Computed values

2H-tungsten disulfide [No. 194], Sn incorporated on the S sublattice; r2SCAN+rVV10 (remark: the spin is unsure); unpaired electrons (charge +1) 1; unpaired electrons (charge -1) 1; unpaired electrons (charge -2) 0.0; local moment on the Sn atom (charge +1, in its PAW sphere) 0.11 μB; local moment on the Sn atom (charge -1, in its PAW sphere) 0.13 μB
ordered In0.75Al0.25As [No. 215], Cr interstitial, ordered phase of the alloy; r2SCAN+rVV10 (remark: a lower state may be missing); unpaired electrons (charge +2) 4; unpaired electrons (charge +1) 5; local moment on the Cr atom (charge +2, in its PAW sphere) 3.32 μB; local moment on the Cr atom (charge +1, in its PAW sphere) 3.63 μB
HfSiO4 [I41/amd], As on Hf's site; r2SCAN; unpaired electrons (charge +1) 0.0; unpaired electrons (charge 0) 1; unpaired electrons (charge -1) 0.0; unpaired electrons (charge -2) 1; unpaired electrons (charge -3) 0.0; local moment on the As atom (charge -2, in its PAW sphere) 0.46 μB
2H-MoS2 [P63/mmc], Mn on Mo's site; r2SCAN+rVV10; unpaired electrons (charge 0) 1; unpaired electrons (charge -1) 2; unpaired electrons (charge -2) 3; local moment on the Mn atom (charge 0, in its PAW sphere) 1.92 μB; local moment on the Mn atom (charge -1, in its PAW sphere) 2.15 μB; local moment on the Mn atom (charge -2, in its PAW sphere) 2.53 μB